Computed values

* silicon carbide (SiC) in P6_3mc, hexagonal, (0001) 1SSF(3,1), 4H, Zhdanov sequence along the outward normal of the Si face: HSE06 on r2SCAN geometries planar fault energy 14.7 mJ/m²
* HCl + Ga(OH)2(OGa(OH)2(H2O))(H2O) → GaCl(OH)2(H2O) + Ga(OH)3(H2O) in aqueous solution, solutes in molecular (undissociated) form, 1 M in pure water, implicit solvation only: ωB97M-V/SMD//B3LYP-D4 (remark: checked against only a few measurements) reaction Gibbs energy Δ_rG at 25 °C -27.5 kJ/mol, electronic reaction energy -21.0 kJ/mol
* Rh(cyclo-CCHCHCHCH)(C2H4)2* → Rh(C2H4)2* + cyclo-CCHCHCHCH* on Rh(211): harmonic transition-state theory on r2SCAN+rVV10//rev-vdW-DF2 (remark: the same calculation in rev-vdW-DF2 missed its lab check on barriers; no saddle, and the path may rise further; the slab's lower magnetic state isn't used) log10 k_fwd (s⁻¹) at 200 °C 4.7, log10 k_fwd (s⁻¹) at 300 °C 6.3, log10 k_fwd (s⁻¹) at 400 °C 7.5
* wurtzite gallium nitride in P6_3mc, hexagonal, W interstitial (W_{i}), most stable geometry for each charge state: DD-r2SCAN (remark: not checked against measurements) algebraically smallest eigenvalue of P_ij, the elastic dipole tensor, in the +3 charge state with E_F at the valence-band edge (positive if the crystal expands) 17.7 eV, P_2 (principal elastic dipole components ordered P_1 ≤ P_2 ≤ P_3, positive = expansive), q = +3, E_F = E_VBM 31.5 eV, maximum principal elastic dipole, charge +3, E_F − E_VBM = 0 (positive for expansion) 31.8 eV
* gas-phase reaction SiH3(NMe2) + H2O → SiH3(OH) + HNMe2: r2SCAN-D4//PBE0-D3(BJ) (remark: not checked against measurements; the barrier from the reactants' complex may be much higher) one-step barrier height in enthalpy at 298 K with respect to the free reactants 49.4 kJ/mol
* amorphous In-Zn oxide (In:Zn = 5:1), O atom (bonded to 4 In; 3.35 Å from the defect) at an O vacancy holding two H (charge 0; as two H on metals; the missing O was bonded to 3 In; nearest metals In at 2.0 Å, In at 2.1 Å, In at 2.3 Å, In at 2.8 Å and In at 3.3 Å): r2SCAN meta-GGA (remark: not checked against measurements; a learned potential made the glass; with the core hole its sign may differ) O 1s binding energy shift in the initial-state approximation, relative to the O mean in the pristine film 0.03 eV, defect-induced initial-state shift in the O 1s binding energy of the same atom -0.02 eV
* borophosphosilicate glass with three B and two P to 14 Si (modelled as Si28B6P4O75), reaction B-O + HCl → B-Cl + H-O of one molecule with one B-O bond, at one 1.35 Å bond picked for a low product, with the attacked B bonded to 3 O, and the leaving O to 1 B and 1 Si at an angle of 134° to the bond, at the transition state: r2SCAN+rVV10 (remark: the glass is a bond-switching model; the attacked bond doesn't fully break) Bader effective charge of the B being attacked 2.42 e, Bader charge of the leaving oxygen -1.54 e, AIM charge on the chlorine atom from the reactant molecule -0.72 e, Bader charge of the transferred hydrogen 0.67 e
* Cu with native oxide, represented by Cu2O(100) bearing 5.6 bridging OH/nm², compared to a-SiO2 bearing 4.1 OH/nm², initial uptake of tetrakis(dimethylamido)molybdenum with no inhibitor, P_prec = 10 Pa: transition-state theory on optB88-vdW//r2SCAN+rVV10 (no better than guessing on published processes) (remark: r2SCAN+rVV10 missed its lab check on sticking probabilities; first steps on ideal surfaces, not a film's selectivity; one patch of a glass that a learned potential made; the slab has a lower form; this approach missed its lab check on selectivity; uptake on SiO2 may be too high) log10 of the uptake rate on oxidised Cu over that on SiO2 at 150 °C 0.0, log10 of the uptake rate on oxidised Cu over that on SiO2 at 250 °C -0.8, log10 of the uptake rate on oxidised Cu over that on SiO2 at 350 °C -1.7
* gas-phase reaction MoO2Br2 + Si(OH)(OSiH3)3 → MoO2(OSi(OSiH3)3)Br + HBr, second reactant: a molecular model of a lone silanol; surface modeled: silica: transition-state theory with Eckart tunneling on ωB97M-V//ωB97X-D3(BJ) (remark: not checked against measurements) log10 of the fraction of collisions leading to reaction at 100 °C (high-pressure limit) -12.4, log10 of the fraction of collisions leading to reaction at 200 °C (high-pressure limit) -11.5, log10 of the fraction of collisions leading to reaction at 300 °C (high-pressure limit) -10.8, log10 of the fraction of collisions leading to reaction at 400 °C (high-pressure limit) -10.4
* ZrO2 in the tetragonal P42/nmc phase with 3.12% germanium substitution on the cation sublattice, cell and ions relaxed to zero stress, single Zr31GeO64 SQS cell: DFT-LDA (remark: the same calculation in r2SCAN+rVV10 missed its lab check) ⟨ε^S⟩, static relative permittivity 34.7, lowest principal static κ at fixed strain 22.7, intermediate principal static dielectric constant at constant strain 40.5, highest principal static relative permittivity at constant strain 40.9
* the reaction HCHO* → HCO* + H* on Co/Si-terminated CoSi2(110): harmonic transition-state theory on optB88-vdW//rev-vdW-DF2 (remark: the same calculation in rev-vdW-DF2 missed its lab check on barriers) log10 k_fwd (s⁻¹) at 200 °C 4.4, log10 k_fwd (s⁻¹) at 300 °C 5.9, log10 k_fwd (s⁻¹) at 400 °C 7.0, log10 of the backward rate constant in site⁻¹ s⁻¹ at 300 °C and unit coverages 10.9, log10 of the reaction probability per gas-surface collision at 300 °C 0.0
* Si-rich a-SiN:H with 13 at.% H (Si52N56H16 model), reaction Si-N + NH3 → Si-NH2 + H-N of one molecule with one Si-N bond, at one 1.75 Å bond picked for a low transition state, with the attacked Si bonded to 3 N and 1 Si, and the leaving N to 1 H and 2 Si at angles of 109° and 123° to the bond: PBE0-D3(BJ) on r2SCAN+rVV10 geometries (remark: the glass is a bond-switching model) computed zone-center band gap of the bare supercell before adding the molecule 3.99 eV, computed cell bandgap at the Γ point with the molecule adjacent, prior to reaction 3.95 eV
* transition structure for the gas-phase insertion reaction between BCl3 and SiF2 to give BCl2SiClF2, reaction path with spin multiplicity 1: ωB97X-D3(BJ) imaginary frequency ν‡ (absolute value) 210 cm-1, Hirshfeld partial charge summed over the first reactant's atoms -0.04 e
* surface dissociation step SiH2Cl* + * → SiHCl* + H* on Co/Si-terminated CoSi(100): RPBE//rev-vdW-DF2 (remark: the top lies below the separated reactants or products) E_TS − E_IS, with the adsorbed reactant as initial state 0.16 eV
* bare Cu(111), ordered monolayer of the thiol C6H6S (R-SH → RS* + ½ H2, R = phenyl), 4.55 molecules per nm², 2 per cell: rev-vdW-DF2 (remark: this kind of calculation missed its lab check; without the metal adatoms that real thiolates bind; such changes were mostly too negative) coating-induced work function change -1.31 eV
* the gas-phase dissociative electron attachment e⁻ + Mo(C6H6)(CO)3 → Mo(CO)3⁻ + C6H6: ωB97M-V//ωB97X-D3(BJ) (remark: not checked against measurements) 0 K thermochemical threshold energy 1.57 eV
* the product complex of the gas-phase abstraction SiH3N(CH3)2 + O → SiH2N(CH3)2 + OH, triplet: ωB97X-D3(BJ) r_Si–H (bond cleaved in the reaction) 2.88 Å, Si-H Mayer bond order (bond broken by the reaction) 0.00, O–H separation for the bond created by the reaction 0.99 Å, O-H MBO (bond formed on reaction) 0.95
* Si–N bond scission in aqueous Si(NH2)3-N(CH3)SiH3, a molecular model of SiCN, by H2O with the aid of H3PO4, explicit solvation by 3 further H2O, 1 mol dm⁻³ etchant, by an associative mechanism: ωB97M-V/C-PCM//B3LYP-D4 (remark: this method missed its lab check) Gibbs energy of the eighth intermediate relative to the separated reactants (adduct, 25 °C) -15.7 kJ/mol, G(product complex) − G(separated reactants) at 25 °C -66.1 kJ/mol
* NH2NH on NH/Ru(0001) at a precoverage of 5.9 NH/nm², 1.02 nm² surface supercell: rev-vdW-DF2 smallest bond length between N of the adsorbate and Ru of the surface 2.13 Å, d(N–H) in the adsorbate 1.03 Å, d(N–N) in the adsorbate 1.45 Å
* amorphous In-Ga-O with In:Ga = 1:1, O atom (bonded to 1 In and 2 Ga; 3.60 Å from the defect) at an O vacancy holding two H (charge +2; as one H on metal and a hydroxyl; the missing O was bonded to 1 In and 2 Ga; nearest metals Ga at 1.6 Å, In at 2.1 Å, Ga at 2.7 Å, Ga at 3.0 Å and In at 3.2 Å): LAK on r2SCAN geometries (remark: such values missed their lab check; a learned potential made the glass) ¹⁷O quadrupole coupling C_Q (eQV_zz/h) 4.93 MHz
* gaseous GaH2(SMe), name: dihydrido(methanethiolato)gallium: ωB97M-V//ωB97X-D3(BJ) (remark: not checked against measurements) vertical IE 9.27 eV, adiabatic ionization energy 8.84 eV, EA_adiab 0.36 eV, first VDE of the corresponding monoanion 1.22 eV
* a-InGaZnO4 model prepared by cooling at 270 K/ps, O atom (bonded to 3 In and 1 Zn; to 3 In and 2 Zn without the defect; 3.80 Å from the defect) at interstitial H (charge -1; as H on metal; nearest metals Ga at 1.8 Å, Zn at 1.8 Å, Zn at 2.0 Å, Ga at 2.7 Å and In at 3.5 Å): LAK on r2SCAN geometries (remark: such values missed their lab check; a learned potential made the glass; usually not the lowest form at this charge) ¹⁷O quadrupole coupling C_Q (eQV_zz/h) 2.52 MHz
* gaseous W2Br8S2 in the saturated vapor over solid W2Br8S2, molecular solid, P21/c, 2 f.u. per primitive cell: PBE0-D4//rev-vdW-DF2 (remark: the same calculation in rev-vdW-DF2 missed its lab check on differences between like compounds; melting and decomposition are ignored; the crystal's vibrations may need more k-points) amount fraction at the temperature at which the equilibrium vapour pressure is 1 Torr 1.1e-07
* gaseous Ga(iPr)2, name: diisopropylgallium: B2GP-PLYP-D3(BJ)//ωB97X-D3(BJ) (remark: not checked against measurements) vertical IE 6.54 eV, adiabatic ionization energy 5.61 eV, electron affinity (vertical) 0.67 eV, EA_adiab 1.07 eV, first VDE of the corresponding monoanion 1.32 eV